We ran r2SCAN+rVV10 on the band of the Hf-O stretch of OH bonded to Hf (mixed with the bend of OH bonded to Hf; the higher in wavenumber of 2 such; one mode per cell) at the reacting site before the step Hf-O-H* + ZrCl4 → Hf-O-ZrCl3* + HCl (earlier: HfCl4 binds at O-H and loses Cl as HCl, then H2O replaces the grafted group's Cl with OH, releasing HCl (three times)) on α-cristobalite SiO2(101) with 4.9 single silanols per nm² (1.6 nm² cell) and found that its mean length of the stretching bonds is 1.987 Å and its Cartesian force constant between the bond's two atoms (along the bond) is 17.2 eV/Å².